Calculated properties

[r2SCAN+U] monoclinic ordered NiTa₀.₂₅Nb₀.₇₅SbO₆ (P2, monoclinic): theoretical VBM–CBM gap = 2.78 eV
[HSE06] tetragonal Be1 S4 Zn3 (I-42m, tetragonal): theoretical VBM–CBM gap = 4.01 eV